Computed values

w-InN, In vacancy, direction-averaged, defect charge -3, carrier-phonon scattering not included; HSE06 (partly with r2SCAN force constants) + T-matrix and Boltzmann transport (remark: the same calculation in r2SCAN missed its lab check on dopants that give free carriers; the defect's scattering is probably a little low; rough, as it's largely extrapolated to long waves; a lower structure may have been missed; this charge state may not be the stable one); lattice thermal conductivity at 300 K for a defect concentration of 1 × 10²¹ cm⁻³: 10.7 W/mK
AlCl3 + AsH3 dissociation channel of the isolated AlCl3(AsH3) molecule; r2SCAN-D4//ωB97X-D3(BJ) (remark: not checked against measurements); bond dissociation energy at 0 K: 0.63 eV
Rh [Fm-3m], W migration by the vacancy mechanism, on Rh's site, paired with a vacancy of Rh; optB86b-vdW on r2SCAN geometries (remark: not checked against measurements); migration barrier in all three dimensions: 2.20 eV; highest saddle-point energy for solute jumps, relative to the most stable solute–vacancy pair: 2.20 eV; solute–vacancy binding energy (positive = attractive): -0.04 eV
perovskite CaTiO3 with 5 Zr for Ti in 8 formula units, one quasi-random cell, stress-free, space group P1, pseudocubic axes a ≤ b ≤ c; PBEsol on r2SCAN+rVV10 geometries (remark: not checked against measurements); average Born effective charge of Ca along the a axis: 2.44 e; site-averaged b-axis Born effective charge of calcium: 2.38 e; average c-axis Born charge of calcium: 2.45 e; average Born effective charge of Ti along the a axis: 5.96 e; site-averaged b-axis Born effective charge of titanium: 5.85 e; average c-axis Born charge of titanium: 5.74 e
aqueous [Fe(C2H5NO2)(OH)(H2O)4]²⁺, octahedral, sextet, ligand bound by 1 carboxyl O, protonated at amine N; ligand, in any protonation state: glycinate; ωB97M-V/SMD//B3LYP-D4 with no outer waters; HOMO eigenvalue: -10.878 eV; energy of the lowest unoccupied molecular orbital (which may be diffuse): -1.366 eV; continuum solvation energy: -926.6 kJ mol⁻¹; dipole moment about the center of mass: 17.94 D
diamond cubic Si, interstitial gold, lowest-energy configuration for each charge state; DFT-r2SCAN; relaxation volume ΔV_rel of the +1 charge state, Fermi energy at the valence band edge: 18.6 Å^3; Ω_rel for q = +1 with E_F at the conduction-band minimum: 15.8 Å^3; change in formation energy per unit tensile biaxial strain in the (001) plane for charge state +1 with the Fermi level at the valence band maximum: -143 meV/%; dE_f/dε for uniaxial stress ∥ [110] (ε > 0 in tension, q = +1, E_F = E_VBM, min. over orientations): -78 meV/%; max ∂E_form/∂ε for [110] uniaxial stress, tension positive, maximum taken over orientations, charge state q = +1, ε_F = VBM: -56 meV/%
reactant complex of the gas-phase reaction Ru(C2H5)Cp(CO) + cyclo[NHSiH2NHSiH2] → RuH(cyclo[NSiH2NHSiH2])(C2H5)Cp(CO), singlet; second reactant: a molecular model of a silazane ring of two Si; surface modeled: silicon nitride; r2SCAN-D4//ωB97X-D3(BJ) (remark: not checked against measurements; a structure keeps a stray imaginary mode); ΔH_298 with respect to the isolated reactants: -108.6 kJ mol⁻¹
gaseous MoF⁻, quintet, anion of: molybdenum monofluoride; B2GP-PLYP-D3(BJ)//ωB97X-D3(BJ) (remark: a ground state's spin is unsure); electronic energy of the S = 3 state relative to the S = 2 state: 0.21 eV
AlCl3 adsorbed on chlorinated α-Al2O3(0001), with 5.1 terminal Cl and 5.1 bridging OH per nm², molecular adsorption, coverage 0.73 nm⁻²; r2SCAN+rVV10 (remark: not checked against measurements); adsorption energy E_ads, with ½ E(Al2Cl6) as the adsorbate reference: -0.02 eV
amorphous In-Ga-Zn oxide (In:Ga:Zn = 3:1:2), Zn atom (bonded to 4 O at 1.93 to 2.07 Å), defect-free, quenched sample 3; LAK on r2SCAN geometries (remark: such values missed their lab check; a learned potential made the glass); ⁶⁷Zn NMR quadrupolar coupling parameter C_Q: -21.4 MHz
a-SiO2 with OH coverage of 4.1 nm⁻², Mo atom (in a molecule with no bond to the surface; bonded to 4 N) of intact adsorbed Mo(NMe2)4, adsorbed at a surface density of 0.69 × 10¹⁴ per cm²; HSE06 ΔSCF on r2SCAN+rVV10 geometries (remark: not checked against measurements; one small patch, and a learned potential made the glass; the surface is metastable, as it has a lower form; at best metastable, as a reacted form is lower; less sure for a transition metal in a compound); core-level Mo 3d5/2 binding-energy shift (relative to Mo bonded to 4 N in gaseous Mo(NMe2)4): 0.69 eV
aqueous reaction with reactants CH3C(O)OOH and SiH(NH2)3 and products CH3COOH and Si(OH)(NH2)3, 1 M undissociated species in pure water, implicit solvent only; PBE0-D3(BJ)/SMD//B3LYP-D4 (remark: checked against only a few measurements); Gibbs free energy of reaction at 25 °C: -440.7 kJ mol⁻¹
gaseous Ni(NH2)⁺, triplet, cation of: amidonickel; B2GP-PLYP-D3(BJ)//ωB97X-D3(BJ) (remark: the singlet is spin-contaminated, so the true gap is probably about twice this); E_el(S = 0) − E_el(S = 1): 0.29 eV
a-InGaO (In:Ga = 1:5), O atom (bonded to 1 In and 2 Ga; 3.93 Å from the defect) at interstitial H (charge +1; as a hydroxyl; nearest metals Ga at 2.5 Å, Ga at 2.5 Å, Ga at 2.7 Å, Ga at 2.8 Å and Ga at 3.1 Å); DFT-r2SCAN (remark: not checked against measurements; a learned potential made the glass; without the cell's charged background, about 0.2 eV higher per unit of positive charge; with the core hole its sign may differ); initial-state contribution to the O 1s binding energy shift from the average over O atoms in the defect-free film: 0.13 eV; initial-state O 1s core-level shift (CLS) from the same atom's binding energy in the pristine structure: 0.24 eV
AlF overlayer on W(110), supercell area of 1.14 nm²; r2SCAN+rVV10//rev-vdW-DF2 (remark: not checked against measurements); coverage-averaged adsorption energy at 0.9/nm², per adsorbate, negative when stable: -3.21 eV; coverage-averaged adsorption energy at 7.0/nm², per adsorbate, negative when stable: -3.72 eV; coverage-averaged adsorption energy at 8.8/nm², per adsorbate, negative when stable: -3.67 eV; coverage-averaged adsorption energy at 10.5/nm², per adsorbate, negative when stable: -3.67 eV; coverage-averaged adsorption energy at 11.4/nm², per adsorbate, negative when stable: -3.65 eV; coverage-averaged adsorption energy at 12.3/nm², per adsorbate, negative when stable: -3.62 eV
amorphous phase of InGaZnO4 (3 K/ps quench), O atom (bonded to 1 In, 2 Ga and 1 Zn at 1.87 to 2.30 Å), melt-quench model no. 2, without defects; HSE06 on r2SCAN geometries (remark: such values missed their lab check; a learned potential made the glass); ¹⁷O NMR quadrupolar coupling parameter C_Q: -4.04 MHz